Calculated properties

ordered LaIn$_{0.5}$Ga$_{0.5}$ (110) in P4/mmm, d$_{slab}$ = 8.0 Å by DFT-HSE06 (remark: doubtful: it includes the strain energy of another functional's geometry) -> surface energy 0.92 J/m²
wolframite-type MgWO4 in P2/c, Cd substituting for W, 1 in 4 by DFT-HSE06 (remark: doubtful: it includes the strain energy of another functional's geometry) -> substitution energy 12.83 eV
Hf2SnS6 in P-31m, sheet, 3 layers by TM -> ionization potential 6.65 eV
CsYIn2Br6 in R3, S substituting for Br (site 1 of 2), 1 in 18 by DFT (LDA) (remark: doubtful: it includes the strain energy of another functional's geometry) -> substitution energy 1.38 eV
KICl$_{2}$ (001) in C2/c, d$_{slab}$ = 4.3 Å by sX-LDA -> electron affinity 3.54 eV
NaH$_{2}$I in P2$_{1}$/m, substitutional Te on the I site, substituted fraction x = 1/8 by DFT (LDA) (remark: doubtful: it includes the strain energy of another functional's geometry) -> substitution energy 3.06 eV
Nb$_{6}$CN$_{2}$ (10$\bar{1}$0) in P$\bar{3}$1m, d$_{slab}$ = 18.4 Å by DFT-HSE06 (remark: doubtful: it includes the strain energy of another functional's geometry) -> surface energy 2.90 J/m²
Pb$_{3}$ZnSTe$_{3}$ in Amm2 by DFT-PBEsol -> lowest optical phonon at the zone centre (negative if imaginary) 29.67 cm⁻¹
TiVFeCo in F-43m by DFT (LDA) -> density of states within about 0.2 eV of the Fermi level 0.988 states/eV per atom, mean Fermi velocity 2.283 10⁵ m/s, spin polarisation near the Fermi level 59.75 %, largest spin moment on one atom 1.066 μB
RuTlOCl$_{4}$, 2D form by r2SCAN+SOC -> density of states within about 0.4 eV of the Fermi level 0.421 states/eV per atom
Hf$_{2}$TiN$_{2}$ (001) in C2/m, d$_{slab}$ = 5.6 Å by DFT-PBEsol -> work function 3.08 eV
InAu$_{3}$Sn (100) in Pmmn, d$_{slab}$ = 7.4 Å by BLYP -> work function 3.88 eV
CaYSe$_{2}$ in R$\bar{3}$m, substitutional P on the Se site, substituted fraction x = 1/14 by DFT-PBEsol -> density of states within about 0.4 eV of the Fermi level 0.337 states/eV per atom
WPO$_{5}$ in C2/c by r2SCAN+D3(BJ)-ATM (remark: doubtful: it relaxed to a cell whose proportions differ from the given one's by over 8%) -> density of states within about 0.4 eV of the Fermi level 0.431 states/eV per atom
NaCuBrI (11$\bar{2}$0) in P3m1, d$_{slab}$ = 4.3 Å by DFT-PBEsol -> electron affinity 2.47 eV
Tl$_{2}$ZrBr$_{6}$ in C2/m by DFT-PBEsol -> volume 31.7 Å³ per atom
Al$_{4}$CN$_{2}$O in I$\bar{4}$2m, neutral C-on-N antisite, supercell size: 40 atoms by PBEsol+SOC -> net spin moment of the cell 0.998 μB, largest spin moment on one atom 0.206 μB, largest orbital moment on one atom, in size 0.000 μB
Mn2CoAl in F-43m, Zn substituting for Al, 25% Zn by DFT-r2SCAN -> calculated gap between filled and empty levels 0.000 eV
Ag2RhCl6 in No. 148, neutral Ag vacancy, periodic cell with 36 atoms by DFT-PBEsol -> density of states within about 0.4 eV of the Fermi level 0.763 states/eV per atom
VCrPt$_{6}$ in P4/mmm by SevenNet-l3i5 (machine-learned potential) -> energy of mixing from VPt3 and CrPt3 in the Pm-3m structure -6.678 meV/atom
KAg$_{3}$Te$_{2}$ (110) in C2/m, d$_{slab}$ = 13.0 Å by PBEsol+D3(BJ) -> calculated smallest direct gap 0.818 eV
Ca2MgS3 in P-3m1, (11-20) surface, 9.7 Å film by MS0 (remark: doubtful: it includes the strain energy of another functional's geometry) -> surface energy 0.94 J/m²
InGa$_{7}$P$_{2}$As$_{6}$ in Cm, substitutional Sb on the As site (site 3 of 6), substituted fraction x = 1/12 by DFT-HSE06 -> substitution energy 0.60 eV
scheelite ZrGeO$_{4}$ by DD-PBE0 -> calculated widest gap near the Fermi level 6.229 eV, calculated gap between filled and empty levels 6.229 eV
CaGa$_{2}$SiN$_{4}$ (100) in I$\bar{4}$2m, d$_{slab}$ = 9.8 Å by DFT-PBEsol -> electron affinity 4.85 eV
TiCoNi$_{2}$Si$_{2}$ in P2$_{1}$/m by DFT-PBEsol -> energy of formation -0.73 eV per atom
hexagonal YSi$_{2}$, substitutional Ir on the Si site, substituted fraction x = 1/24 by DFT-HSE06 -> density of states within about 0.4 eV of the Fermi level 0.399 states/eV per atom
Cs$_{2}$ZrCl$_{4}$Br$_{2}$ (100) in C2/m, d$_{slab}$ = 12.8 Å by TM -> ionization potential 6.17 eV
YbTl$_{3}$ in Pm$\bar{3}$m by HSEsol -> density of states within about 0.2 eV of the Fermi level 0.446 states/eV per atom, mean Fermi velocity 11.19 10⁵ m/s
Hg3ZnTe4 in R3m, (11-20) surface, 11.3 Å film by DFT-HSE06 -> ionization potential 5.38 eV
U$_{2}$Co$_{3}$Si (10$\bar{1}$0) in P6$_{3}$/mmc, d$_{slab}$ = 8.7 Å by optPBE-vdW -> work function 3.66 eV
CrRhPtPd in P4mm, Mn substituting for Cr, 1 in 8 by DFT (LDA) -> density of states within about 0.4 eV of the Fermi level 0.967 states/eV per atom, spin polarisation near the Fermi level -1.60 %, net spin moment of the cell 0.724 μB, largest spin moment on one atom 2.267 μB